DFT results

## hexagonal GaN (P63mc), Al substituting for Ga at an a-type threading edge dislocation (TED), Burgers vector 1/3⟨11-20⟩, line along [0001], glide plane (1-100), core structure: 8 ring, one defect per 10.4 Å of line
DFT (r2SCAN) results
remark: this method missed its lab check in Si; the clean core has a lower form, which was corrected for; the core shifts or is rebuilt, so it depends on the defects' spacing
defect–dislocation interaction energy, attraction counted as positive, Fermi energy 0.5 eV above the valence band edge: 0.21 eV
defect–dislocation interaction energy, attraction counted as positive, Fermi energy 2.03 eV above the valence band edge: 0.21 eV

## tetragonal Al3Zr (I4/mmm), Zr randomly substituted for Al, D0_23 structure, 2.9 defects per 100 lattice sites, i.e. 4% of the Al sublattice, static lattice, orientationally averaged
PBEsol + Kubo-Greenwood results
remark: not checked against measurements
electrical resistivity in the T → 0 limit: 98.2 μΩ-cm
ρ_res/c (c = defect concentration): 34 μΩ cm per % of sites

## AlN(10-10), with one NH2 on each top Al and one H on each top N, reaction N-H* + TiCl4 → N-TiCl3* + HCl (first ligand exchange), 0.93 nm² cell
r²SCAN+rVV10 results
remark: other bonds change too
Ti-N bond length of the newly formed bond in the product: 1.70 Å

## c-Si, Au_Si, overall spin moment 2 μB when the defect charge is +1, 1 μB when it is 0
DD-r²SCAN results
remark: the spin is unsure; such values missed their lab check
PL band width W(0 K) for hole capture by the 0 state: 0.10 eV

## decomposition of surface-bound C2H5 to surface-bound C2H4 and hydrogen adatom on Cu(111)
harmonic transition-state theory on optB88-vdW//rev-vdW-DF2 results
remark: the same calculation in rev-vdW-DF2 missed its lab check on barriers
log10 of the forward rate constant in s⁻¹ at 200 °C: 5.4
log10 of the forward rate constant in s⁻¹ at 300 °C: 6.7
log10 of the forward rate constant in s⁻¹ at 400 °C: 7.6
lg(k_rev/s⁻¹) at 300 °C, site-normalised, unit coverages: 6.9

## MgO (Fm-3m), F on O's site, charge +1, no free-carrier scattering, 1e20 defects/cm³
HSE06 (partly with r²SCAN force constants) + T-matrix and Boltzmann transport results
remark: the same calculation in r2SCAN missed its lab check on dopants that give free carriers; the defect's scattering is probably a little low
defect contribution to the mean phonon scattering rate at 2 THz: 0.31 ns⁻¹
defect contribution to the mean phonon scattering rate at 3 THz: 1.5 ns⁻¹
defect contribution to the mean phonon scattering rate at 4 THz: 4.1 ns⁻¹
defect contribution to the mean phonon scattering rate at 6 THz: 14 ns⁻¹
defect contribution to the mean phonon scattering rate at 8 THz: 69 ns⁻¹
defect contribution to the mean phonon scattering rate at 12 THz: 95 ns⁻¹

## a-InGaZnO4 cooled at a rate of 3 × 10¹² K/s, In atom (bonded to 5 O; 3.43 Å from the defect) at interstitial H (charge +1; as a hydroxyl; nearest metals Ga at 2.5 Å, Ga at 2.5 Å, In at 2.7 Å, In at 2.7 Å and In at 3.0 Å)
LAK on r²SCAN geometries results
remark: such values missed their lab check, which had only other elements; a learned potential made the glass
C_Q(¹¹⁵In): 305 MHz

## SiCl2N(C(CH3)(NCH(CH3)2))(CH(CH3)2)/CoSi2(111) (Si-terminated)
rev-vdW-DF2 results
d_min(N–Si), adsorbate N to surface Si: 1.94 Å
d_min(Si–Co), adsorbate Si to surface Co: 2.22 Å
shortest Si-Si bond length at the adsorbate/surface interface: 2.81 Å
maximum C-C bond length within the adsorbate: 1.54 Å
maximum C-N bond length within the adsorbate: 1.50 Å
d(N–Si) in the adsorbate: 1.83 Å

## gallium-doped tetragonal Hf0.5Zr0.5O2 (space group P42/nmc) with Ga on 6.25% of its cation sites and compensating vacancies on 1.56% of its O sites, in-plane lattice fixed to the polar phase's (111) plane at -3% biaxial strain, most stable orientation of this phase, one Hf15Zr15Ga2O63 special quasirandom structure
DFT-PBEsol results
remark: the same calculation in r2SCAN+rVV10 missed its lab check; the tetragonal cell is distorted, and is tetragonal only on average
energy relative to the antipolar Pbca film: -46.5 meV per formula unit

## a-In–Ga–Zn–O with cation ratio In:Ga:Zn = 4:2:3, O atom (bonded to 2 In and 1 Zn; to 2 In and 2 Zn without the defect; 2.73 Å from the defect) at an O vacancy (charge 0; the missing O was bonded to 3 In; nearest metals In at 1.5 Å, In at 2.1 Å, In at 2.5 Å, Zn at 2.8 Å and Zn at 3.3 Å)
DFT (r2SCAN) results
remark: such values missed their lab check; a learned potential made the glass
¹⁷O QCC (C_Q): 3.63 MHz
quadrupolar asymmetry parameter η_Q: 0.74

## reaction 7/6 [Al(N(CH3)2)3]2(g) + TiBr4(g) → TiAl(s) + 4/3 AlBr3(g) + 7/2 HN(CH3)2(g) + 7/2 CH3NCH2(g)
r²SCAN+rVV10//rev-vdW-DF2 results
remark: this method missed its lab check, putting depositions too far uphill
electronic contribution to the reaction energy: 8.81 eV
ΔG_rxn (200 °C, each gas at 1 bar): 3.35 eV
ΔG_rxn (300 °C, each gas at 1 bar): 2.31 eV
ΔG_rxn (400 °C, each gas at 1 bar): 1.27 eV

## 180° wall between polar domains on the (10-10) plane of wurtzite Al0.833Ga0.167N, zigzag IDB* wall, 1 random configuration, cell size 216 sites
HSE06 on r²SCAN+rVV10 geometries results
remark: not checked against measurements
wall energy: 262 mJ/m²
mean energy barrier for one-step propagation of a planar domain wall: 558 mJ/m²

## amorphous Ga-Zn-O with Ga:Zn = 1:5, Zn atom (bonded to 4 O; 2.57 Å from the defect) at interstitial H (charge +1; as a hydroxyl; nearest metals Ga at 2.3 Å, Zn at 2.6 Å, Ga at 2.7 Å, Zn at 2.9 Å and Zn at 3.1 Å)
LAK on r²SCAN geometries results
remark: such values missed their lab check; a learned potential made the glass
⁶⁷Zn C_Q: 19.6 MHz

## (101) surface of α-cristobalite SiO2 with a single-silanol density of 4.9 nm⁻², etch step (*CH2)(*O)2SiF + H2O(g) → (*CH2)(*O)SiF(OH) + *OH (H2O breaking the Si-O back bond; CH2 in place of one of the site's O neighbours), 1.63 nm² surface cell
transition-state theory on RPBE//r²SCAN+rVV10 results
remark: r2SCAN+rVV10 missed its lab check on barriers; a higher saddle may lie on the way
log10(r/s⁻¹) for barrier crossing per vacant site from the gas at 1 Torr and 25 °C: -24.7
log10(r/s⁻¹) for barrier crossing per vacant site from the gas at 1 Torr and 250 °C: -13.5
log10(r/s⁻¹) for barrier crossing per vacant site from the gas at 1 Torr and 600 °C: -7.4
log10(k/s⁻¹) for barrier crossing from the adsorbed state at 25 °C: -19.1
log10(k/s⁻¹) for barrier crossing from the adsorbed state at 250 °C: -6.0
log10(k/s⁻¹) for barrier crossing from the adsorbed state at 600 °C: 0.9

## NO adsorbed on 4H-SiC(0001) with monolayer H termination of the top Si atoms, associative (non-dissociative) adsorption at 1.02 nm⁻²
HSE06-D3//r²SCAN+rVV10 results
remark: not checked against measurements; at best metastable, as a reacted form is lower in r2SCAN+rVV10
ΔE_ads (negative means binding): -0.10 eV

## TiN(111), with a full layer of NH in the places of the next N, reaction N-H* + HfCl4 → N-HfCl3* + HCl (first ligand exchange), 0.93 nm² surface cell
r²SCAN+rVV10 results
remark: not checked against measurements
E_ads before reaction (negative = bound): -1.55 eV
overall reaction energy, from separated reactants to separated products: -1.20 eV
reaction energy excluding product desorption (separated reactants to adsorbed products): -1.64 eV
desorption energy E_des (gaseous product): 0.44 eV